Computed values

Crystal, Space group, Functional, Result
SrAu2InSn, #44, r²SCAN, volume 25.0 A^3/atom
CaOsPtSi2, #119, HSE12, frequency of the lowest Γ-point optical mode (negative values denote imaginary frequencies) 128.2 1/cm